Calculations on BiCu [P6_3/mmc, no. 194] with r²SCAN (remark: doubtful) yield a density of electronic states g(E) within roughly 0.4 eV on either side of the Fermi level of 0.403 states/eV per atom.
With GGA-PBE, we obtain for a neutral Li vacancy (13-fold site) in Li2Si [R-3m] (24-atom cell) a density of electronic states g(E) within roughly 0.4 eV on either side of the Fermi level of 0.186 states/eV per atom.
With GGA-PBEsol, we obtain for Mo substituting for Ta in TiTaSi2 [P-6m2] (1 in 9) a density of electronic states g(E) within roughly 0.4 eV on either side of the Fermi level of 0.514 states/eV per atom.
Calculations on Co9S8 (nonacobalt octasulfide) [I4/mmm, no. 139] with LDA yield a density of electronic states g(E) within roughly 0.4 eV on either side of the Fermi level of 0.403 states/eV per atom.
With revTPSS, we obtain for C substituting for N (site 2 of 3) in Ga4Al2N3P3 [Cm] (16.7% C) a density of electronic states g(E) within roughly 0.4 eV on either side of the Fermi level of 0.112 states/eV per atom.
With vdW-DF, we obtain for Al2C2Ti3Y3 [P4mm, no. 99] a density of electronic states g(E) within roughly 0.4 eV on either side of the Fermi level of 0.680 states/eV per atom.
With SCAN, we obtain for the neutral V_{Ti} defect in S6SnTaTi [P3m1, no. 156] (36-atom cell) a density of electronic states g(E) within roughly 0.4 eV on either side of the Fermi level of 0.377 states/eV per atom.
With PBE+D3(BJ), we obtain for NbS3TeZr [P3m1, no. 156] a density of electronic states g(E) within roughly 0.4 eV on either side of the Fermi level of 0.750 states/eV per atom.
With GGA-PBE, we obtain for a neutral Ga vacancy (4-fold site) in GaAlNAs [P3m1] (32-atom cell) a density of electronic states g(E) within roughly 0.4 eV on either side of the Fermi level of 0.140 states/eV per atom.
With GGA-PBEsol, we obtain for LiPbTb [F-43m, no. 216] (remark: doubtful) a density of electronic states g(E) within roughly 0.4 eV on either side of the Fermi level of 1.987 states/eV per atom and a spin polarization ratio near the Fermi energy of -85.81 %.
Calculations on the Zn_{Al} defect in Al2Si [I4/mmm, no. 139] (1 in 18) with LAK yield a density of electronic states g(E) within roughly 0.4 eV on either side of the Fermi level of 0.376 states/eV per atom.
Calculations on TaMoO4 [P21/c] with GGA-PBE yield a density of electronic states g(E) within roughly 0.4 eV on either side of the Fermi level of 0.477 states/eV per atom.
With GGA-PBE, we obtain for Sc substituting for Zr in Ba2ZrTaO6 [Fm-3m] (1 in 4) (remark: doubtful) a density of electronic states g(E) within roughly 0.4 eV on either side of the Fermi level of 0.164 states/eV per atom.
Calculations on Nb substituting for Zr in ZrSi2 [C2/c] (1 in 10) with PW91 yield a density of electronic states g(E) within roughly 0.4 eV on either side of the Fermi level of 0.293 states/eV per atom.
Calculations on the neutral V_{O} defect (next to 3 W) in NbO4W [P-6m2, no. 187] (24-atom cell) with BLYP (remark: doubtful) yield a density of electronic states g(E) within roughly 0.4 eV on either side of the Fermi level of 0.349 states/eV per atom.
Calculations on TaMoS2Se2 [P-6m2] with LDA (remark: doubtful) yield a density of electronic states g(E) within roughly 0.4 eV on either side of the Fermi level of 0.401 states/eV per atom.
Calculations on HfZr2CN2 [P-3m1] with r²SCAN yield a density of electronic states g(E) within roughly 0.4 eV on either side of the Fermi level of 0.278 states/eV per atom.
With r²SCAN, we obtain for Ag3Ca [Pm-3m, no. 221] (remark: doubtful) a density of electronic states g(E) within roughly 0.4 eV on either side of the Fermi level of 0.421 states/eV per atom.
Calculations on a neutral Si vacancy (next to 4 C) in Si4C3Ge [Amm2] (48-atom cell) with LDA yield a density of electronic states g(E) within roughly 0.4 eV on either side of the Fermi level of 0.181 states/eV per atom.
Calculations on Zr substituting for Nb in rock-salt NbC [Fm-3m] (1 in 16) with GGA-PBEsol yield a density of electronic states g(E) within roughly 0.4 eV on either side of the Fermi level of 0.357 states/eV per atom.
With GGA-PBE, we obtain for NbTi3Si2Ge2 [Pm] a density of electronic states g(E) within roughly 0.4 eV on either side of the Fermi level of 0.596 states/eV per atom.
Calculations on AlC2Ta3 MAX phase with GGA-PBE yield a density of electronic states g(E) within roughly 0.4 eV on either side of the Fermi level of 0.204 states/eV per atom.
Calculations on the Hf_{Zr} defect (14-fold site) in NiTe2Zr6 [P-62m, no. 189] (16.7% Hf) with AM05 yield a density of electronic states g(E) within roughly 0.4 eV on either side of the Fermi level of 0.659 states/eV per atom.
With WC, we obtain for the Zr_{Ti} defect in TiSi (titanium monosilicide) [Cmmm, no. 65] (25% Zr) a density of electronic states g(E) within roughly 0.4 eV on either side of the Fermi level of 0.569 states/eV per atom.